Computed values

rSCAN gives spinel zinc gallium oxide [#227] (remark: doubtful: it includes the strain energy of another functional's geometry) an E_form of -2.03 eV per atom.
SCAN+rVV10 gives a neutral vacancy on the In sublattice (V_In) (site 1 of 2) in Cd1 In2 S2 Se2 [#5] (35 atoms per supercell) a net spin magnetisation per cell of 1 Bohr magnetons and a highest spin magnetic moment among all atomic sites of 0.180 Bohr magnetons.
BEEF-vdW gives Rh2 Y1 Zn4 [#136] a N(E) within ~0.4 eV of EF of 0.439 states/eV per atom.
DFT-PBEsol gives Co2 Fe1 Ni2 [#160] a calculated VBM–CBM gap of 0.00 eV.
B1WC gives a K dopant on a Cs site (K_Cs) in Cs2 F5 O1 Sb1 [#107] (site fraction 1/8) a calculated largest spacing between adjacent energy levels near the Fermi level of 4.936 eV and a calculated occupied-unoccupied gap of 4.936 eV.
DFT-HSE06 gives a Pd dopant on a Mg site (Pd_Mg) in geikielite (magnesium metatitanate) (site fraction 1/8) a calculated largest spacing between adjacent energy levels near the Fermi level of 2.900 eV, a calculated occupied-unoccupied gap of 2.900 eV, a net spin magnetisation per cell of 2 Bohr magnetons and a highest spin magnetic moment among all atomic sites of 1.374 Bohr magnetons. In the lab, undoped MgTiO3 (geikielite, R-3) shows a band gap of 3.7 eV.
AM05 gives a F dopant on an O site (F_O) (site 3 of 6) in Ba1 La1 Nb1 O6 Zn1 [#1] (site fraction 1/24) a net spin magnetisation per cell of 1 Bohr magnetons and a highest spin magnetic moment among all atomic sites of 0.578 Bohr magnetons.
DFT-HSE06 gives a Ni dopant on an Ag site (Ni_Ag) in Ag2 Au1 In1 [#139] (site fraction 1/18) a substitution energy E_sub of 0.42 eV.
PBEsol+SOC gives the (010) face of Ce1 S6 Y3 [#11] (film 3.9 angstroms in thickness) a magnetization M of 0.10 Bohr magnetons per atom.
r²SCAN-L predicts that an Ag dopant on a Cu site (Ag_Cu) in Al3 Cu2 La1 [#191] (site fraction 1/18) (remark: doubtful: it includes the strain energy of another functional's geometry) has a substitution energy E_sub of 0.41 eV.
DFT-r2SCAN gives a film with its surfaces parallel to the (10-10) planes of ordered YPt2In0.5Al0.5 (thickness ≈ 8 Å, Co substituted for the outermost Pt) (remark: doubtful) an E_vac − EF of 3.48 eV.
DFT-PBEsol predicts that the (100) surface of Tl2CdGeS4 [I-42m] (3.8 Å film) has an electron affinity (EA) of 4.59 eV.